Calculated properties

Formula & System & Theory & Remark & Result \\
\hline
wurtzite aluminum nitride & substitutional Sc on the Al site neighboring a N self-interstitial, charge -3, atom: Sc with 5 N at 2.10 to 2.14 Å, part of the defect & PBEsol ΔSCF on r²SCAN geometries & such values missed their lab check, which had only other elements & core-level Sc 2p binding-energy shift (relative to Sc on Al's site at charge 0) -2.27 eV \\
hydroxylated (001) surface of monoclinic HfO$_{2}$ with 7.6 bridging OH groups per nm² & surface O atom (bonded to H and 2 Hf; accepting an H bond from O, donating an H bond to O; 0.2 Å below the adsorbate-free surface's top heavy atom) beside reacted hexafluoroacetylacetone (enol) (split into C5HF6O2 (on Hf) and H (on O)), θ = 0.95 nm⁻² & PBEsol ΔSCF on r²SCAN+rVV10 geometries & its lab check passed, but had no case like this; other products may be lower & core-level O 1s binding energy (from the vacuum level of the adsorbate-free surface, calibrated to one measured line) 536.54 eV; core-level O 1s binding-energy shift (relative to the substrate's own line) 1.13 eV \\
bare Co(0001) & S atom (bonded to 2 C, and to Co of the surface) of intact adsorbed thiophene, coverage 1.19 per nm² & r²SCAN on r²SCAN+rVV10 geometries & at best metastable, as a reacted form is lower & Bader charge of S (ground state) 0.09 e; Bader charge of S (with the core hole, counting its charge) -0.10 e; adsorbate's gain of Bader electrons with the core hole (which overstates the charge transfer) 0.84 \\
bare Al(111) & reaction Si2H6 → SiH3* + SiH3* (dissociative adsorption), 1.10 nm² cell & r²SCAN+rVV10 & this method missed its lab check on barriers; a lower path may exist; other bonds change too & reverse barrier 1.17 eV \\
amorphous In-Zn oxide (In:Zn = 1:5) & Zn atom (bonded to 4 O; 3.93 Å from the defect) at interstitial H (charge -1; as H on metal; nearest metals Zn at 1.7 Å, Zn at 1.7 Å, Zn at 2.9 Å, Zn at 3.1 Å and Zn at 3.2 Å) & r2SCAN meta-GGA & such values missed their lab check; a learned potential made the glass; usually not the lowest form at this charge & quadrupole coupling C_Q of ⁶⁷Zn 19.0 MHz; field-gradient asymmetry η 0.78 \\
[In(C$_{2}$H$_{3}$O$_{2}$)$_{3}$(H$_{2}$O)$_{3}$](aq) & octahedral, singlet, ligand bound by 3 carboxyl O; ligand, in any protonation state: acetate & ωB97M-V/SMD//B3LYP-D4 with no outer waters & - & intrinsic atomic orbital charge on In 1.58 e; mean intrinsic atomic orbital charge per acetate ligand -0.60 e; mean intrinsic atomic orbital charge per water ligand 0.08 e; intrinsic atomic orbital charge on the most positive H 0.428 e \\
C on Si's site near the interface of nitrided SiO2 on the polar faces of 4H-SiC & 0.7 Å deep on the 4H-SiC side of interface 1, nitrided SiO$_{2}$/Si-face 4H-SiC(0001) & TASK & one site in one model; shallow levels aren't counted & stable charge with the Fermi level at the VBM of 4H-SiC 1 e; stable charge with the Fermi level at the CBM of 4H-SiC -2 e \\
clean Mo(110) & surface Mo atom (bonded to H and 10 Mo, and to Al of the adsorbate; level with the adsorbate-free surface's top heavy atom) beside intact adsorbed AlHMe2, θ = 0.89 nm⁻² & r²SCAN on r²SCAN+rVV10 geometries & partly dissociated, with a bond stretched by over 18%; at best metastable, as a reacted form is lower & Bader charge of Mo (ground state) 0.09 e; Bader charge of Mo (with the core hole, counting its charge) -0.42 e \\
the aqueous cleavage of the Si-H bond of Si(SiH3)F2-H (a cluster model of silicon) by NH2O⁻ & 3 further explicit waters, etchant at 1 mol/L, an alternative to the lowest path found, associative path & LC-ωPBE-D3(BJ)/SMD//B3LYP-D4 & this method missed its lab check; rough, as a constrained structure stands in for a saddle & Gibbs energy barrier at 25 °C (largest rise from the reactants or any minimum reached first) 58.0 kJ/mol \\
cyclo[CCH2CH2CHCHCHCH2CH] adsorbed on Ir(100) & - & rev-vdW-DF2 & - & shortest bond from adsorbate C to surface Ir 1.91 Å; longest C-C bond length within the adsorbate 1.55 Å \\
surface reaction SiH$_{2}$Cl$_{2}$_ad → SiH$_{2}$Cl_ad + Cl_ad on Si-terminated NiSi$_{2}$(111) in the presence of 15.6 coadsorbed Ni per nm² & periodic surface cell of 1.15 square nanometres & harmonic transition-state theory on optB88-vdW//rev-vdW-DF2 & the same calculation in rev-vdW-DF2 missed its lab check on clean surfaces' barriers & log10 of the backward rate constant in s⁻¹ (300 °C, per site at unit coverages) 9.8; log10 of the reaction probability per collision from the gas (300 °C) 0.0 \\
model 2 of the amorphous SiO$_{2}$/amorphous InGaZnO$_{4}$ heterostructure & In atom (bonded to 5 O at 2.07 to 2.26 Å and 1 Cl at 2.61 Å; bonded to the added Cl; 1.8 Å into the amorphous InGaZnO4 from the interface) at an O vacancy with added 2 Cl (charge 0; 1.9 Å into the amorphous InGaZnO4 from the interface) in a stack & r²SCAN ΔSCF on HSE06 geometries & atoms' shifts narrowly missed their lab check; one small model of the interface; includes a wider rearrangement of the stack & core-level In 3d binding-energy shift (relative to the mean line inside the amorphous InGaZnO4 without the defect) 0.71 eV \\
the gas-phase protolysis Sn(CH3)4 + PH3 → Sn(CH3)3(PH2) + CH4 & - & ωB97X-D3(BJ) & - & activation entropy at 298 K and 1 bar (from separated reactants, singlet path) -135.2 J/(mol K); zero-point contribution to the activation enthalpy (from separated reactants, singlet path) -2.3 kJ/mol \\
bare GaN(10-10) & surface Ga atom (bonded to 3 N, and to O of the adsorbate; 0.1 Å below the adsorbate-free surface's top heavy atom) beside intact adsorbed MeOH, coverage 1.01 per nm² & PBEsol ΔSCF on r²SCAN+rVV10 geometries & its lab check passed, but had no case like this; its calibration, in a metal, may not carry over; at best metastable, as a reacted form is lower & core-level Ga 2p3/2 binding energy (from the vacuum level of the adsorbate-free surface, calibrated to one measured line) 1121.97 eV \\
Ti_6 adsorbed on TMS-functionalized α-cristobalite SiO$_{2}$(101) (2.4 O-TMS and 2.4 OH groups per nm²) & lowest-lying isomer found, unreacted with the support & rev-vdW-DF2 & the same calculation in r2SCAN+rVV10 missed its lab check; may include a change of the surface itself; an atom lies within the surface; includes the cost of raising sunken adatoms to the surface; a much lower form may have been missed; rests on an intact structure that is metastable against reacting with the surface; the flat form may be barely stable, or a saddle; the heaped form may be barely stable, or a saddle; the flat form isn't level & binding energy per atom against isolated adatoms (positive if bound) 2.30 eV \\
diffusion of the O interstitial or interstitialcy along the Σ17 (410)[001] symmetric tilt grain boundary in rock-salt TiN & - & r2SCAN meta-GGA & not checked against measurements & migration barrier (along [001]) 1.13 eV; migration barrier (along [1-40]) 4.37 eV; migration barrier in the easiest direction minus the bulk's 0.07 eV; migration barrier in the easiest direction minus the bulk's, plus the segregation energy -5.96 eV \\